DFT results

NiSi in Pnma, V_Ni–F complex, F coordinated by 2 Si by r2SCAN+rVV10 on rescaled r2SCAN geometries (remark: not checked against measurements) → binding energy E_b between the vacancy and the F interstitial (zero-point vibrations omitted, positive if binding is favourable) 1.90 eV, vacancy trap binding energy for the fluorine interstitial (attraction positive, r2SCAN ZPVE included) 1.92 eV
monoclinic ZrO2, pair made of a calcium-on-zirconium substitution and hydrogen at an interstitial site, charge -1, C1 symmetry, local vibrational mode: the 2nd highest of 2, a bend or wag of H across its bond to O by HSE06 at r2SCAN's lattice → ω_harm 1196 cm-1
reaction Ru(CH2CHCHCH2)(PhEt)(g) + 8 CH3OH(g) → Ru(s) + 8 CO(g) + 12 CH4(g), PhEt: ethylbenzene by ωB97M-V with measured sublimation enthalpies (remark: this method missed its lab check) → heat of reaction at 298 K (ΔH) -4.12 eV
N dangling bond (backed by three Ga) near the interface of Al2SiO5 on GaN(0001), 1.1 Å into the GaN from interface 2, the N face, (000-1), of GaN against Al2SiO5, total charge 0, reaction: N• + H2 → N-H + H by r2SCAN meta-GGA (remark: one path at one site in one model; the start was held apart, and is no minimum; the released atom ends up bonded, not free; not checked against measurements) → ΔE_rxn -0.73 eV
amorphous SiO2 with 4.1 OH per nm², band of the bend of CH bonded to two C and Hf (mixed with the C-C stretch of CH bonded to two C and Hf; the 2nd highest in wavenumber of 5 such; 2 modes per cell) at the reacting site before the step O-H* + O-Hf(C5H5)(NMe2)2* → (O)2Hf(C5H5)(NMe2)* + HNMe2 (earlier: HfCp(NMe2)3 binds at O-H and loses NMe2 as HNMe2), 1.5 nm² cell by r2SCAN+rVV10 (remark: such values missed their lab check in r2SCAN+rVV10; one small patch, and a learned potential made the glass) → harmonic vibrational frequency of the band's lowest mode 1084 cm-1, highest harmonic frequency in the band 1088 cm-1
cubic BN, magnesium-on-boron substitution by HSE06 hybrid DFT (remark: not checked against measurements) → max. stable charge state q 1 e, lower end of the stable charge-state range -1 e
diamond cubic Si in Fd-3m, Al on Si's site next to Au on Si's site, net spin 1 μB at charge -1 and 0 μB at charge -2 by r2SCAN meta-GGA (remark: one charge would lose its carrier to a band; this method missed its lab check) → (−1/−2) defect level above the top of the valence band 0.82 eV, (−1/−2) defect level below the bottom of the conduction band -0.04 eV
Ni_4/β-Mo2N(001) (bare surface), most stable configuration found, no reaction with the surface by r2SCAN+rVV10 (remark: this method missed its lab check; rests on an intact structure that is metastable against reacting with the surface; the slab's magnetism may be an artefact) → detachment energy of one atom to an isolated adatom 0.34 eV
amorphous In-Ga-Zn oxide (In:Ga:Zn = 3:1:2), 36 In atoms, defect-free, quenched sample 3 by r2SCAN meta-GGA (remark: not checked against measurements; a learned potential made the glass) → SD over atoms of the In 1s chemical shift (initial state) 0.24 eV, most negative In 1s core-level binding-energy shift from the average (initial-state approximation) -0.56 eV, maximum initial-state In 1s CLS (site BE minus the atoms' mean BE) 0.43 eV
gaseous Te(NH2), name: amidotellurium by ωB97X-D3(BJ) → zero point energy (ZPE) 0.667 eV
amorphous In-Ga mixed oxide with a molar In-to-Ga ratio of 1:1, In atom (neighbours O at 2.10, 2.12, 2.18, 2.24, 2.26 and 2.44 Å; nearest metal Ga at 3.06 Å; 4.8 Å from the defect) at an O vacancy holding one H (charge 0; as H on metal; the missing O was bonded to 1 In and 2 Ga; nearest metals In at 1.6 Å, Ga at 2.0 Å, Ga at 2.7 Å, Ga at 3.5 Å and In at 3.7 Å) by r2SCAN meta-GGA (remark: not checked against measurements; a learned potential made the glass; this method's Ga and In couplings were 30 to 70% too small in two measured radicals; the isotropic part lacks core polarization; this form is never the stable one in HSE06) → isotropic hyperfine constant A_iso of ¹¹⁵In 45.7 MHz, principal value of A(¹¹⁵In) with the smallest magnitude 43.1 MHz, principal ¹¹⁵In hyperfine coupling constant of intermediate magnitude 43.9 MHz, ¹¹⁵In A-tensor principal value (largest by absolute value) 50.3 MHz
ZnO, arsenic-on-oxygen substitution, charge +1, spin 1, about C1 symmetry, nucleus: O with 4 Zn at 1.92 to 1.99 Å, 3.34 Å from the atom with the most spin by DD-PBE0 on HSE06 geometries → ¹⁷O A_iso -9.76 MHz, axial component of the ¹⁷O hyperfine tensor, (A∥ − A_iso)/2 -5.03 MHz, oxygen-17 quadrupole coupling constant (QCC) -0.86 MHz, spin-up minus spin-down electron count in the atom's Voronoi cell 0.059 electrons
surface decomposition of SiFI3* to SiI3* + F* on the Si termination of TiSi2(111) in the C54 phase by rev-vdW-DF2 (remark: this method missed its lab check; the path may rise further; only an estimate, as no saddle converged; further bonds break past the saddle) → activation barrier relative to the adsorbed reactant 0.29 eV, apparent activation barrier, referenced to the gas-phase reactant -0.38 eV
aluminum (100) surface, bare before adsorption, with 3.1 × 10¹⁴ O atoms/cm² adsorbed, removal of one surface atom as AlO(g), 1.27 nm² slab cell by RPBE//r2SCAN+rVV10 (remark: not checked against measurements; a rebuilt layer, which a real surface needn't reach; an upper bound) → minimum removal energy over the sites sampled, any ligands coming from the surface 5.30 eV
borosilicate glass (Si30B8O72 model, Si:B = 15:4), reaction Si-O + H2O → Si-OH + H-O of one molecule with one Si-O bond, at one 1.63 Å bond picked for a low transition state and for a low product, with the attacked Si bonded to 4 O, and the leaving O to 1 B and 1 Si at an angle of 137° to the bond by r2SCAN on r2SCAN+rVV10 geometries (remark: barely checked against measurements; the glass is a bond-switching model; probably about 0.2 eV too low, to judge by coupled cluster on molecules) → relative TS energy ΔE_TS (w.r.t. the gas-phase reactant and guest-free glass) 0.55 eV, barrier height from the molecule's lowest-energy configuration adjacent to the bond 0.56 eV
the gas-phase reaction GaH2(SiH3) → GaH2 + SiH3 by a collision-limit estimate on ωB97M(2)//PBE0-D3(BJ) (remark: not checked against measurements) → upper limit of log10 k∞ (k∞ in s⁻¹) at 200 °C -15.1, upper limit of log10 k∞ (k∞ in s⁻¹) at 300 °C -9.5, upper limit of log10 k∞ (k∞ in s⁻¹) at 400 °C -5.6